Neutral interstitial O in monoclinic HgZn2SSe2 in Pm (vs. pure elements, 24 atoms/cell) was studied in r2SCAN+rVV10, where its E_form equals -0.13 eV.

A neutral native H interstitial in triclinic CsH2N in P1 (vs. pure elements, 52 atoms/cell) was studied in LDA (remark: doubtful: it includes the strain energy of another functional's geometry), where its E_form equals -0.34 eV.

A neutral Ar interstitial in AuAg in P-3m1 (36-atom cell, Au-rich) was studied in r2SCAN+D4 (remark: doubtful: it includes the strain energy of another functional's geometry), where its E_form equals 6.91 eV.

Within AM05, a neutral In-site vacancy (site 2 of 2) in orthorhombic indium sulfide (In2S3) in Fddd (40-atom supercell, S-rich conditions) (remark: doubtful: it includes the strain energy of another functional's geometry) is found to have an E_form of 3.14 eV.

A neutral vanadium-on-Zr antisite in cubic Zr-V-W compound ZrV4W in F-43m (vs. pure elements, 24 atoms/cell) was studied in PET-MAD-S 1.6 (machine-learned potential), where its E_form equals 0.18 eV.

Within r²SCAN, a neutral Ge-site vacancy (site 6 of 8) in monoclinic TaMo2RuGe8 (tantalum molybdenum ruthenium germanide) in Pm (vs. pure elements, 24 atoms/cell) is found to have an E_form of 1.54 eV.

Within PBEsol, a neutral P-site vacancy (7-fold site) in hexagonal U2Ni12P7 (uranium nickel phosphide) in P-6 (vs. pure elements, 42 atoms/cell) is found to have an E_form of 3.28 eV.

Within r²SCAN, neutral interstitial O in monoclinic HfTi3VN5 (hafnium titanium vanadium nitride) in Cm (vs. pure elements, 30 atoms/cell) is found to have an E_form of 1.15 eV.

Within optB88-vdW, a neutral S interstitial in Ge7S3SeTe3 in P1 (70-atom cell, from the pure elements) (remark: doubtful: it includes the strain energy of another functional's geometry) is found to have an E_form of 1.14 eV.

Within LDA, a neutral As-site vacancy (site 3 of 6) in monoclinic In6GaNAs6 in Cm (vs. pure elements, 42 atoms/cell) (remark: doubtful: it includes the strain energy of another functional's geometry) is found to have an E_form of 2.34 eV.

A neutral vanadium-site vacancy in cubic V6CrGe (vanadium chromium germanide) in Pm-3 (vs. pure elements, 32 atoms/cell) was studied in PBEsol, where its E_form equals 3.12 eV.

Within PET-MAD-S 1.6 (machine-learned potential), neutral interstitial N in tetragonal VSiSb in P4/nmm (vs. pure elements, 24 atoms/cell) is found to have an E_form of 1.53 eV.

A neutral Mg-site vacancy in orthorhombic MgCuO2 (magnesium copper oxide) in Cmme (vs. pure elements, 32 atoms/cell) was studied in HSE06 (remark: doubtful: it includes the strain energy of another functional's geometry), where its E_form equals 5.84 eV.

Within PET-OMat-S (machine-learned potential), a neutral Pd-on-Sc antisite in tetragonal Sc2Pd8Te (scandium palladium telluride) in P4/mmm (vs. pure elements, 33 atoms/cell) is found to have an E_form of 3.22 eV.

A neutral Si-on-Al antisite in YAlSi in I41md (30-atom cell, from the pure elements) was studied in HSE06 (remark: doubtful: it includes the strain energy of another functional's geometry), where its E_form equals 0.63 eV.

Within MACE-MPA-0 (machine-learned potential), a neutral S-on-Te antisite (site 1 of 2) in rhombohedral Y8As3Te4S in R-3m (vs. pure elements, 32 atoms/cell) is found to have an E_form of -0.49 eV.

A neutral Zn-site vacancy in hexagonal V4ZnC2S in P-6m2 (vs. pure elements, 32 atoms/cell) was studied in r²SCAN, where its E_form equals 2.19 eV.

Within HSE06, a neutral Zr-site vacancy (site 2 of 3) in trigonal Zr10Ga6C (zirconium gallium carbide) in P-31m (vs. pure elements, 34 atoms/cell) (remark: doubtful: it includes the strain energy of another functional's geometry) is found to have an E_form of 2.61 eV.

Within SG4, a neutral Ge-on-Ga antisite in V5GaGe2 in C2/c (32-atom cell, from the pure elements) (remark: doubtful: it includes the strain energy of another functional's geometry) is found to have an E_form of -0.50 eV.

A neutral C-site vacancy in tetragonal KBC4N4 in I4_1/a (vs. pure elements, 40 atoms/cell) was studied in PBEsol, where its E_form equals 2.67 eV.

Within PBEsol, a neutral Al vacancy (site 1 of 2) in In3Ga3Al2P8 in Pmm2 (64-atom cell, from the pure elements) is found to have an E_form of 4.77 eV.

Within HSE06, neutral interstitial Cu in rhombohedral In4GaAlN6 (indium gallium aluminum nitride) in R3 (vs. pure elements, 24 atoms/cell) (remark: doubtful: it includes the strain energy of another functional's geometry) is found to have an E_form of 3.79 eV.

A neutral Nb-site vacancy in hexagonal ordered Ta0.6Nb0.4N in P-6m2 (vs. pure elements, 40 atoms/cell) was studied in r²SCAN, where its E_form equals 3.96 eV.

Within PBEsol, a neutral H interstitial in CsAgZrF6 in P312 (27-atom cell, from the pure elements) is found to have an E_form of 1.23 eV.

Within PET-MAD-S 1.6 (machine-learned potential), a neutral Ta vacancy in SrTa3O6 in R3m (50-atom cell, from the pure elements) is found to have an E_form of -1.43 eV.

A neutral Se-on-Te antisite (site 6 of 8) in trigonal Bi4Sb2SeTe8 in P3m1 (vs. pure elements, 45 atoms/cell) was studied in SevenNet-l3i5+D3(BJ) (machine-learned potential), where its E_form equals -0.20 eV.

Neutral interstitial H in orthorhombic Cu6InSi (copper indium silicide) in Pmm2 (vs. pure elements, 32 atoms/cell) was studied in MACE-MPA-0 (machine-learned potential), where its E_form equals 0.53 eV.

Within LDA, a neutral S-site vacancy (site 2 of 3) in monoclinic aluminum sulfide (Al2S3) in C2/m (60-atom supercell, Al-rich conditions) (remark: doubtful: it includes the strain energy of another functional's geometry) is found to have an E_form of 1.88 eV.

Within r2SCAN-L, a neutral native Y interstitial in hexagonal YCuSi (yttrium copper silicide) in P6_3/mmc (vs. pure elements, 24 atoms/cell) (remark: doubtful: it includes the strain energy of another functional's geometry) is found to have an E_form of 3.56 eV.

Within r2SCAN+rVV10, a neutral Sn-site vacancy in hexagonal Nb4SnC2S in P-6m2 (vs. pure elements, 32 atoms/cell) (remark: doubtful) is found to have an E_form of 1.78 eV.

Within rev-vdW-DF2, a neutral Al-site vacancy (next to 8 Al, 3 Ti and 1 W) in monoclinic Ti-W-Al compound TiWAl6 in C2/m (vs. pure elements, 24 atoms/cell) (remark: doubtful: it includes the strain energy of another functional's geometry) is found to have an E_form of 2.04 eV.

A neutral Mg-site vacancy (14-fold site) in rhombohedral Mg3Pd4Sb (magnesium palladium antimonide) in R-3m (vs. pure elements, 32 atoms/cell) was studied in PET-OMAD-S (machine-learned potential), where its E_form equals 2.05 eV.